{"compound": "the gas-phase dissociative electron attachment e⁻ + SiH(SiH3)2 → Si(SiH3)2 + H⁻", "method": "B2GP-PLYP-D3(BJ)//ωB97X-D3(BJ)", "remark": "not checked against measurements", "thermodynamic threshold (T = 0 K) [eV]": 2.57}
{"compound": "Si-N bond scission by aqueous HCl in Si(NH2)2(OH)-NHSiH3 (a model cluster for Si3N4)", "system": "with 3 extra water molecules treated explicitly, 1 mol L⁻¹ preassembled etchant, via an associative pathway", "method": "ωB97M-V/SMD//B3LYP-D4", "remark": "this method missed its lab check", "free energy of adduct intermediate IM3 with respect to the isolated reactants at 25 °C [kJ mol⁻¹]": 3.6, "Gibbs energy of the fourth transition state relative to the separated reactants (Si-N breaks and Si-Cl breaks, 25 °C) [kJ/mol]": 13.6, "ΔG(separated reactants → product complex) at 25 °C [kJ mol⁻¹]": -43.8}
{"compound": "Ga1 In1 O4 Zn1", "space_group": "P2/m", "system": "vanadium on the gallium site, cation-ordered structure, total magnetic moment 1 μB for q = +1 and 2 μB for q = 0", "method": "HISS", "remark": "such values missed their lab check", "reorganisation energy λ for q = +1, starting at the q = 0 equilibrium geometry [eV]": 1.37, "dimensionless Huang–Rhys coupling constant S for the defect relaxing in charge state +1 from its charge 0 geometry": 34, "energy of the effective phonon mode at charge +1, 1D configuration coordinate for the +1/0 transition [meV]": 36, "reorganisation energy λ for q = 0, starting at the q = +1 equilibrium geometry [eV]": 1.42, "dimensionless Huang–Rhys coupling constant S for the defect relaxing in charge state 0 from its charge +1 geometry": 39, "energy of the effective phonon mode at charge 0, 1D configuration coordinate for the +1/0 transition [meV]": 33}
{"compound": "Ir", "space_group": "Fm-3m", "system": "pure shear stress on the (111) plane in the [1-10] direction", "method": "DFT-r2SCAN", "remark": "past the first instability in r2SCAN", "min. phonon freq. (12.2% shear strain, small-supercell q-points, excl. Γ acoustic modes, imaginary if < 0) [THz]": -0.71, "min. phonon freq. (14% shear strain, small-supercell q-points, excl. Γ acoustic modes, imaginary if < 0) [THz]": -1.69}
{"compound": "TaHCp2 adsorbed on Si-terminated TaSi2(10-12)", "method": "optB88-vdW//rev-vdW-DF2", "remark": "the same calculation in rev-vdW-DF2 missed its lab check", "formation energy E_f with respect to solid tantalum and gaseous CH4 and H2 [eV]": 9.26}
{"compound": "the aqueous cleavage of the Si-O bond of SiF3-OSiH3 (a cluster model of SiO2) by acid hydrolysis with H3O⁺", "system": "3 further explicit waters, etchant at 1 mol/L, associative path", "method": "ωB97M-V/C-PCM//B3LYP-D4", "remark": "this method missed its lab check; probably too high, as the hydronium must stay beside the bond", "Gibbs free energy of the reactant complex relative to the separated reactants at 25 °C [kJ mol⁻¹]": 43.0, "Gibbs free energy of the first transition state (Si-O bond formation and H transfer) relative to the separated reactants at 25 °C [kJ mol⁻¹]": 68.8, "ΔG(INT1, adduct) at 25 °C relative to separated reactants [kJ mol⁻¹]": 69.4, "ΔG‡(TS2, H transfer) measured from the separated reactants at 25 °C [kJ mol⁻¹]": 93.6, "G_rel of intermediate 2 (adduct, 25 °C, reference: reactants at infinite separation) [kJ mol⁻¹]": 81.6, "Gibbs free energy of TS3 (H transfer) relative to the separated reactants at 25 °C [kJ mol⁻¹]": 74.9}
{"compound": "the gas-phase dissociation S(OH)(OEt)⁻ (rearranged) → S(OH)⁻ + OEt", "method": "ωB97M-V//ωB97X-D3(BJ)", "remark": "not checked against measurements; a structure keeps a stray imaginary mode", "ΔE_diss(0 K) [eV]": 2.29}
{"compound": "c-Si", "system": "rhenium on a lattice site (ReSi), charge state -1, free-carrier scattering neglected", "method": "PBEsol (partly with r²SCAN force constants) + T-matrix and Boltzmann transport", "remark": "the same calculation in r2SCAN missed its lab check on dopants that give free carriers; from a small supercell, whose images affect the defect strongly", "threshold defect concentration (10% decrease in lattice thermal conductivity κ_lat, 300 K) [per cm³]": 1.7e+18, "threshold defect concentration (50% decrease in lattice thermal conductivity κ_lat, 300 K) [per cm³]": 4.6e+19}
{"compound": "interstitial H near the interface of amorphous Al2O3 on amorphous In3GaZn2O8", "system": "3.2 Å into the amorphous Al2O3 from interface 1, bonded to 1 O at charge +1, bonded to 2 Al + 1 Zn at charge -1", "method": "HISS", "remark": "one site in one model; shallow levels aren't counted", "equilibrium charge state over the entire bandgap of amorphous In3GaZn2O8 [e]": 1}
{"compound": "a-In–Ga–Zn–O with cation ratio In:Ga:Zn = 1:3:6", "system": "O atom (bonded to 1 In and 3 Zn; 3.27 Å from the defect) at an O vacancy holding one H (charge +1; as H on metal; the missing O was bonded to 1 In and 2 Zn; nearest metals Zn at 1.9 Å, In at 2.1 Å, Zn at 2.4 Å, Zn at 3.0 Å and Zn at 3.0 Å)", "method": "LAK on r²SCAN geometries", "remark": "such values missed their lab check; a learned potential made the glass", "¹⁷O C_Q [MHz]": 1.62}
{"compound": "Co1 Ga5 Y1", "space_group": "P4/mmm", "system": "r2SCAN-relaxed structure", "method": "DFT-PBEsol", "G/A (ballistic) across (001) [×10¹⁵ S/m²]": 0.352, "G/A (ballistic) across (100) [×10¹⁵ S/m²]": 0.487, "G/A (ballistic) across (110) [×10¹⁵ S/m²]": 0.529, "G/A (ballistic) across (101) [×10¹⁵ S/m²]": 0.474, "G/A (ballistic) across (111) [×10¹⁵ S/m²]": 0.506}
{"compound": "C2H6* → 2 CH3* on Si-terminated CoSi2(111)", "method": "harmonic transition-state theory on rev-vdW-DF2", "remark": "this method missed its lab check on barriers; only an estimate, as no saddle converged", "log10 of the rate constant of the forward reaction in s⁻¹ at 200 °C": -11.5, "log10 of the rate constant of the forward reaction in s⁻¹ at 300 °C": -7.3, "log10 of the rate constant of the forward reaction in s⁻¹ at 400 °C": -4.3, "log10 of the reverse rate constant in s⁻¹ at 300 °C, per site at unit coverages": -8.7, "reactive sticking coefficient at 300 °C (log10)": -19.5}
{"compound": "a-Si2N2O", "system": "reaction Si-O + HBr → Si-Br + H-O of one molecule with one Si-O bond, at one 1.63 Å bond picked as typical, with the attacked Si bonded to 2 O and 2 N, and the leaving O to 2 Si at an angle of 135° to the bond, before the molecule comes", "method": "r²SCAN+rVV10", "remark": "a learned potential made the glass", "QTAIM charge of the attacked Si center [e]": 3.20, "atoms-in-molecules (AIM) net charge of the leaving oxygen [e]": -1.64}
{"compound": "wurtzite Al0.67Sc0.33N with oxygen substituted on 6.25% of anion sites and a compensating cation-vacancy concentration of 2.08% of cation sites", "system": "0 GPa, one Al31Sc16N45O3 quasirandom supercell, spatially uniform +P to −P switching through P6_3/mmc", "method": "DFT (LDA)", "remark": "not checked against measurements", "ferroelectric switching barrier [meV per formula unit]": 55.5, "energy of the switched state referenced to the as-built state, dopants staying on the same sites [meV per formula unit]": 8.4}
{"compound": "OH-terminated m-ZrO2(-111) (4.5 bridging OH nm⁻²)", "system": "Hf atom (in C9H24HfN3; bonded to 3 N, and to 2 O of the surface) of the adsorbed product of the step O-H* + Hf(NEtMe)4 → O-Hf(NEtMe)3* + HNEtMe, adsorbed at a surface density of 0.75 × 10¹⁴ per cm²", "method": "r²SCAN ΔSCF on r²SCAN+rVV10 geometries", "remark": "not checked against measurements; the product may have lower forms; less sure for a transition metal in a compound", "Hf 4f7/2 binding energy shift relative to Hf bonded to 4 N in gas-phase Hf(NEtMe)4 [eV]": -0.04, "initial-state part of the Hf 4f7/2 shift (relative to Hf bonded to 4 N in gaseous Hf(NEtMe)4) [eV]": 0.81, "final-state (screening) part of the Hf 4f7/2 shift (relative to Hf bonded to 4 N in gaseous Hf(NEtMe)4) [eV]": -0.85}
{"compound": "bcc Mo Σ3 (112)[1-10] symmetric tilt grain boundary containing Pt solute", "system": "1 solute atom per 0.73 nm²", "method": "DFT-PBEsol", "remark": "the same calculation in r2SCAN missed its lab check", "minimum segregation energy over all sites, relative to a substitutional site in bulk Mo (negative if bound) [eV]": -0.60}